Calculated properties

Formula  Space group  System  Functional  Remark  Result
Y2SiSe  R-3m  (10-10) surface, 7.0 Å film  DFT-PBEsol  -  DOS near EF (about ±0.2 eV) 0.657 states/eV per atom
ScS  P63/mmc  -  DFT-PBEsol  -  DOS near EF (about ±0.2 eV) 0.600 states/eV per atom; average Fermi velocity 4.029 10⁵ m/s
Zr₈NO₂  -  (10-10)-oriented film, around 12 Å in thickness, indices relative to the ordered structure's axes  DFT-HSE06  -  DOS near EF (about ±0.2 eV) 0.614 states/eV per atom
Zr4CN3  P4/mmm  (110) surface, 4.6 Å film  HSEsol  -  DOS near EF (about ±0.2 eV) 0.371 states/eV per atom
Ti₂V₂Ir (110) surface  I4/mmm, No. 139  slab thickness = 8.6 Å  DFT (LDA)  -  DOS near EF (about ±0.2 eV) 1.035 states/eV per atom
La2AgSi  P21/m  -  DFT-HSE06  -  DOS near EF (about ±0.2 eV) 0.827 states/eV per atom
Pd₂Au₃Sn₂ (100) surface  C2/m, No. 12  slab thickness = 9.2 Å  vdW-DF3-opt2  doubtful  DOS near EF (about ±0.2 eV) 0.290 states/eV per atom
Hf₂TiSe₄Te₂  Cm, No. 8  -  r2SCAN+rVV10  -  DOS near EF (about ±0.2 eV) 0.202 states/eV per atom
D019 WIr₃ (0001) surface  P6₃/mmc, No. 194  slab thickness = 6.6 Å  DFT-PBEsol  -  DOS near EF (about ±0.2 eV) 0.644 states/eV per atom
YNiSiN  P4/nmm, No. 129  -  DFT-r2SCAN  -  DOS near EF (about ±0.2 eV) 0.362 states/eV per atom
LaNiGe (11-20) surface  P6₃/mmc, No. 194  slab thickness = 6.2 Å  DFT (LDA)  -  DOS near EF (about ±0.2 eV) 1.110 states/eV per atom
IrCu (101) surface  P4/nmm, No. 129  slab thickness = 10.1 Å  TASK  -  DOS near EF (about ±0.2 eV) 0.850 states/eV per atom
Y2RhGa3  -  (10-10) film, about 14 Å thick (on the ordered crystal's own axes), with In for the outermost Ga  HSEsol  -  DOS near EF (about ±0.2 eV) 0.337 states/eV per atom
L12 Pd₃Cu  -  -  r2SCAN+rVV10  -  DOS near EF (about ±0.2 eV) 0.951 states/eV per atom
Sc₂Ni₃Si (10-10) surface  P6₃/mmc, No. 194  slab thickness = 4.3 Å  HSE12  -  DOS near EF (about ±0.2 eV) 0.268 states/eV per atom
ordered Zr₀.₅Ti₀.₅AsTe (100) surface  Imm2, No. 44  slab thickness = 7.2 Å  TM  -  DOS near EF (about ±0.2 eV) 0.493 states/eV per atom
NbAuAl  P-6m2  (11-20) surface, 10.9 Å film  DFT-r2SCAN  -  DOS near EF (about ±0.2 eV) 0.572 states/eV per atom
Ca₄Pt₂Pd (0001) surface  R-3m, No. 166  slab thickness = 7.9 Å  DFT (LDA)  -  DOS near EF (about ±0.2 eV) 0.363 states/eV per atom
Fe₂Co₂Ni (11-20) surface  R3m, No. 160  slab thickness = 7.4 Å  DFT-PBEsol  -  DOS near EF (about ±0.2 eV) 1.189 states/eV per atom; spin polarization near EF -67.92 %; max. atomic spin moment ms 2.942 Bohr magnetons
Ba₅AuAg₄ (110) surface  P4/mmm, No. 123  slab thickness = 5.6 Å  DFT-HSE06  doubtful  DOS near EF (about ±0.2 eV) 0.731 states/eV per atom
Ti5VRh6  Immm  (001) surface, 6.0 Å film  DFT-r2SCAN  -  DOS near EF (about ±0.2 eV) 0.827 states/eV per atom
D03 Fe₃Ge (110) surface  -  slab thickness = 8.0 Å  DFT-PBEsol  -  DOS near EF (about ±0.2 eV) 0.943 states/eV per atom; spin polarization near EF -35.36 %; max. atomic spin moment ms 2.587 Bohr magnetons
Zr₂IrPtSi₂ (100) surface  Pmn2₁, No. 31  slab thickness = 3.9 Å  DFT-PBEsol  doubtful: the average over energy may be far from the value at the Fermi level itself, and can even change the other way  DOS near EF (about ±0.2 eV) 0.873 states/eV per atom
B2 ThSb (110) surface  -  slab thickness = 10.8 Å  DFT-PBEsol  -  DOS near EF (about ±0.2 eV) 0.877 states/eV per atom
Pd5Au  C2/m  (010) surface, 4.1 Å film  DFT-r2SCAN  doubtful  DOS near EF (about ±0.2 eV) 2.034 states/eV per atom
Ca₃RhCu (001) surface  Pmmn, No. 59  slab thickness = 19.4 Å  optB88-vdW  doubtful  DOS near EF (about ±0.2 eV) 0.485 states/eV per atom
MgY₂  Cmcm, No. 63  -  r2SCAN+D3(BJ)-ATM  -  DOS near EF (about ±0.2 eV) 1.044 states/eV per atom
Ti₂Sn (10-10) surface  P6₃/mmc, No. 194  slab thickness = 8.1 Å  DFT-PBEsol  doubtful  DOS near EF (about ±0.2 eV) 1.229 states/eV per atom
YbPb3  Pm-3m  (111) surface, 11.1 Å film  BLYP  doubtful  DOS near EF (about ±0.2 eV) 0.416 states/eV per atom
ZrTaC (110) surface  C2/m, No. 12  slab thickness = 12.1 Å  SG4  -  DOS near EF (about ±0.2 eV) 0.739 states/eV per atom
ZrVGe (001) surface  I4/mmm, No. 139  slab thickness = 7.2 Å  vdW-DF-C09  -  DOS near EF (about ±0.2 eV) 0.844 states/eV per atom
BaIrRhCu (11-20) surface  R3m, No. 160  slab thickness = 4.3 Å  DFT-r2SCAN  -  DOS near EF (about ±0.2 eV) 0.501 states/eV per atom; spin polarization near EF -25.01 %; max. atomic spin moment ms 0.653 Bohr magnetons